DFT (PBEsol) gives YLaGe4 [P6/mmm] (m/n superlattice, m = 2, n = 2) a N(E) within ~0.4 eV of E_F of 0.532 states/eV per atom. DFT (PBE) gives AgTaS2 [P6_3mc] a N(E) within ~0.4 eV of E_F of 0.174 states/eV per atom. DFT-LDA predicts that Pt2Co4IrPd [P2/c] (m/n superlattice, m = 2, n = 2) has a N(E) within ~0.4 eV of E_F of 1.252 states/eV per atom, a spin polarization around the Fermi energy of -41.51 % and a maximum spin magnetic moment on a single atom of 1.810 μ_B. DFT (PBEsol) predicts that Sn2Ni2Cu3Ag [Pmm2] has a N(E) within ~0.4 eV of E_F of 0.475 states/eV per atom. r2SCAN+rVV10 gives Sn4Ni7 [P-6m2] a N(E) within ~0.4 eV of E_F of 0.563 states/eV per atom. DFT (PBEsol) gives Co4Ru [C2/m] a N(E) within ~0.4 eV of E_F of 1.468 states/eV per atom, a spin polarization around the Fermi energy of -19.98 % and a maximum spin magnetic moment on a single atom of 1.433 μ_B. DFT (PBEsol) gives TiZrGe2 [Pmma] a N(E) within ~0.4 eV of E_F of 0.544 states/eV per atom. DFT (PBEsol) predicts that Zr2CS MAX phase has a N(E) within ~0.4 eV of E_F of 0.227 states/eV per atom. DFT (PBE) gives C15 Ni2Y a N(E) within ~0.4 eV of E_F of 0.662 states/eV per atom. rSCAN gives PtAg [P3m1] (m/n superlattice, m = 2, n = 2) a N(E) within ~0.4 eV of E_F of 0.656 states/eV per atom. DFT (PBE) gives CrSiMo2N4 [P-3m1] (2 + 2 superlattice) a N(E) within ~0.4 eV of E_F of 0.477 states/eV per atom. RPBE predicts that BaAsP [P6/mmm] (m/n superlattice, m = 2, n = 2) has a N(E) within ~0.4 eV of E_F of 0.430 states/eV per atom. LAK gives Nb6InMg [Pm-3] (m/n superlattice, m = 1, n = 1) (remark: doubtful: the average over energy may be far from the value at the Fermi level itself, and can even change the other way) a N(E) within ~0.4 eV of E_F of 1.215 states/eV per atom. DFT (PBEsol) predicts that PtNiPdFe [P4/mmm] (m/n superlattice, m = 1, n = 1) has a N(E) within ~0.4 eV of E_F of 0.993 states/eV per atom, a spin polarization around the Fermi energy of -54.46 % and a maximum spin magnetic moment on a single atom of 3.058 μ_B. DFT (PBE) predicts that Sn2SiGe [P2/c] (m/n superlattice, m = 2, n = 2) has a N(E) within ~0.4 eV of E_F of 0.222 states/eV per atom. r2SCAN meta-GGA gives Sb [P6/mmm] a N(E) within ~0.4 eV of E_F of 0.537 states/eV per atom. optB86b-vdW predicts that VSe2 [P-3m1] (remark: not the ground state) has a N(E) within ~0.4 eV of E_F of 0.663 states/eV per atom, a spin polarization around the Fermi energy of 1.37 % and a maximum spin magnetic moment on a single atom of 0.306 μ_B. r2SCAN meta-GGA predicts that MoHfC2 [P-3m1] has a N(E) within ~0.4 eV of E_F of 0.385 states/eV per atom. DFT (PBEsol) predicts that SnAgPd2 [Fm-3m] has a N(E) within ~0.4 eV of E_F of 0.387 states/eV per atom. DFT (PBE) predicts that In2Al2P2BiSb [Pc] (m/n superlattice, m = 2, n = 2) has a N(E) within ~0.4 eV of E_F of 0.200 states/eV per atom. DFT (PBEsol) gives RuMo2TiN2 [Imm2] a N(E) within ~0.4 eV of E_F of 0.572 states/eV per atom. r2SCAN meta-GGA predicts that SnMgAg2Y2 [P3m1] (m/n superlattice, m = 1, n = 1) has a N(E) within ~0.4 eV of E_F of 0.639 states/eV per atom. DFT (PBEsol) predicts that Pb2CSn [P-4m2] has a N(E) within ~0.4 eV of E_F of 0.542 states/eV per atom. r2SCAN meta-GGA gives AlWB MAB phase a N(E) within ~0.4 eV of E_F of 0.191 states/eV per atom.